{"compound": "PbSnS₂", "space_group": "R3̄m", "method": "r2SCAN+rVV10+SOC", "computed bandgap energy [eV]": 0.22, "expt.": "PbSnS2 (Pnma): optical gap 1.05 eV"}